Simulation summary

Within r2SCAN+SOC, Ga substituting for Si (site 2 of 2) in Ti10Ge3Si3 [Amm2] (1 in 6) is found to have a density of states within about 0.4 eV of the Fermi level of 0.648 states/eV per atom. A neutral ytterbium vacancy (next to 7 Au, 6 Sn and 1 Yb) in Yb2Au3Sn2 [C2/m, #12] (42-atom cell, from the pure elements) was studied in SevenNet-l3i5 (machine-learned potential), where its formation energy equals 2.45 eV. Within PBEsol, the (100) surface of CoPt2Ni [I4/mmm] (7.5 Å film) is found to have a calculated band gap of 0.00 eV. Within r2SCAN, a neutral B interstitial in CrPd14Ag [P4/mmm] (32-atom cell, from the pure elements) (remark: doubtful: it includes the strain energy of another functional's geometry) is found to have a formation energy of -0.65 eV.